Calculated properties

Calculations on TaNb2N3 in Immm (at 1.5 GPa) with r2SCAN yield a longest center-to-vertex distance in the N coordination polyhedron of 2.279 Å and a volume change of -0.487 %.

Calculations on C8H16N2O8S2 in P-1 (at 6 GPa) with r2SCAN+D3(BJ) yield a longest center-to-vertex distance in the N coordination polyhedron of 1.033 Å and a volume change of -14.98 %.

Calculations on N in P-1 (-1.5% uniaxial strain along [010]) with rev-vdW-DF2 yield a longest center-to-vertex distance in the N coordination polyhedron of 1.111 Å and a mean transverse strain ε_trans of 0.517 %.

Calculations on Ta₂W₃C₂N₃ in Amm2, #38 with r2SCAN yield a longest center-to-vertex distance in the N coordination polyhedron of 2.243 Å.

Calculations on C6N6O3 in P21 (at 6 GPa) with r2SCAN+D3(BJ) yield a longest center-to-vertex distance in the N coordination polyhedron of 1.376 Å and a volume change of -20.16 %.

Calculations on C₄H₅N₃O₅ in P1̄, #2 (-3.6% equibiaxial strain in (001)) with r2SCAN+D3(BJ) yield a longest center-to-vertex distance in the N coordination polyhedron of 1.352 Å.

With HSE06, we obtain for Sr₅N₂Se₂ in C2/m, #12 (under 6 GPa) a longest center-to-vertex distance in the N coordination polyhedron of 2.747 Å and a volume change of -10.16 %.

With HSE06+D3, we obtain for C₇H₉NO₂Se in P1, #1 (+1.2% uniaxial strain parallel to [001]) a longest center-to-vertex distance in the N coordination polyhedron of 1.026 Å and a mean transverse strain ε_trans of -0.213 %.

Calculations on Y₅HfN₆ in C2/m, #12 (under 5 GPa) with r2SCAN yield a longest center-to-vertex distance in the N coordination polyhedron of 2.499 Å and a volume change of -2.521 %.

Calculations on C₁₂H₉NOS₂ in P2₁/c, #14 (under 2 GPa) with HSE06+D3 yield a longest center-to-vertex distance in the N coordination polyhedron of 1.436 Å and a volume change of -11.97 %.

With r2SCAN+D3(BJ), we obtain for C₂H₆N₁₀S₂ in P1̄, #2 (under 6 GPa) a longest center-to-vertex distance in the N coordination polyhedron of 1.354 Å and a volume change of -16.16 %.

Calculations on tantalum(V) nitride in Cmcm, #63 (+3% uniaxial strain parallel to [001]) with r2SCAN yield a longest center-to-vertex distance in the N coordination polyhedron of 2.284 Å and a mean transverse strain ε_trans of -0.726 %.